Computed values

The (1 1 0) facet of Ta2AuAl (P4/mmm) (slab thickness = 4.0 Å) was studied in PBEsol, where its surface energy equals 2.13 J/m².
The (11-20) facet of AlBNP (P3m1) (slab thickness = 9.5 Å) was studied in WC (remark: doubtful: it includes the strain energy of another functional's geometry), where its surface energy equals 1.41 J/m².
Within LDA, the (100) surface of IrB (Cmcm) (8.1 Å film) (remark: doubtful: it includes the strain energy of another functional's geometry) is found to have a surface energy of 2.99 J/m².
Within BLYP, the (0 0 1) facet of Mg2IrZn2 (C2/c) (slab thickness = 9.9 Å) (remark: doubtful: it includes the strain energy of another functional's geometry) is found to have a surface energy of 0.96 J/m².
The (10-11) facet of Ir3Cu2 (R-3m) (slab thickness = 4.6 Å) was studied in BEEF-vdW (remark: doubtful: it includes the strain energy of another functional's geometry), where its surface energy equals 2.39 J/m².
The (0 0 1) facet of Au5Ag2In3 (C2/c) (slab thickness = 10.3 Å) was studied in r2SCAN, where its surface energy equals 0.79 J/m².
Within LDA, the (1 0 1) facet of PtAl4Ge (P4/mmm) (slab thickness = 10.3 Å) (remark: doubtful: it includes the strain energy of another functional's geometry) is found to have a surface energy of 1.01 J/m².
Within PBEsol, the (11-20) facet of ordered Hf0.5Ti1.5CAs (P3m1) (slab thickness = 8.0 Å) is found to have a surface energy of 2.21 J/m².
Within r2SCAN+rVV10, the (1 0 0) facet of LaCo2P2 (P4/nmm) (slab thickness = 6.0 Å) (remark: doubtful: it includes the strain energy of another functional's geometry) is found to have a surface energy of 1.55 J/m².
The (1 1 0) facet of Zr2Ni2In (Cmmm) (slab thickness = 11.3 Å) was studied in SevenNet-l3i5 (machine-learned potential), where its surface energy equals 1.45 J/m².
Within PBEsol, the (0 0 1) facet of LuSn2 (Cmcm) (slab thickness = 10.6 Å) is found to have a surface energy of 1.07 J/m².
Within PET-OMat-S (machine-learned potential), the (1 1 0) facet of La3NPBi (P2_1/m) (slab thickness = 7.7 Å) is found to have a surface energy of 0.62 J/m².
Within BEEF-vdW, the (0001) facet of PdCu3 (P6_3/mmc) (slab thickness = 8.4 Å) (remark: doubtful: it includes the strain energy of another functional's geometry) is found to have a surface energy of 1.26 J/m².
The (1 0 0) facet of Na2AgCl3 (I4/mmm) (slab thickness = 7.8 Å) was studied in LAK (remark: doubtful: it includes the strain energy of another functional's geometry), where its surface energy equals 0.41 J/m².
The (11-20) surface of RbZnP (P63/mmc) (8.1 Å film) was studied in r2SCAN+D4, where its surface energy equals 0.52 J/m².
Within MACE-MPA-0 (machine-learned potential), the (11-20) facet of Mo2Ru3Ni (P-6m2) (slab thickness = 4.1 Å) is found to have a surface energy of 2.55 J/m².
Within PBEsol, the (11-20) facet of BaZn2Al (R3m) (slab thickness = 4.3 Å) is found to have a surface energy of 0.77 J/m².
Within r2SCAN, the (11-20) facet of ordered Hf0.5Zr0.5As0.5P0.5 (R3m) (slab thickness = 3.7 Å) is found to have a surface energy of 1.52 J/m².
Within PBEsol, the (1 0 1) facet of YbPb (P4/mmm) (slab thickness = 13.8 Å) is found to have a surface energy of 0.67 J/m².
Within r2SCAN+D3(BJ)-ATM, the (10-10) facet of TiCu2 (P6/mmm) (slab thickness = 7.3 Å) is found to have a surface energy of 2.61 J/m².
Within LDA, the (1 0 0) facet of LaCo2Ga5 (Immm) (slab thickness = 4.0 Å) (remark: doubtful: it includes the strain energy of another functional's geometry) is found to have a surface energy of 1.47 J/m².
Within HSE12s, the (1 0 0) facet of MgAg2GeO4 (I-4) (slab thickness = 5.0 Å) (remark: doubtful: it includes the strain energy of another functional's geometry) is found to have a surface energy of 0.89 J/m².
The (1 0 0) facet of AgInBi (Immm) (slab thickness = 8.3 Å) was studied in r2SCAN, where its surface energy equals 0.57 J/m².
Within HISS, the (100) surface of Sc2In3 (P4/m) (17.7 Å film) (remark: doubtful: it includes the strain energy of another functional's geometry) is found to have a surface energy of 1.07 J/m².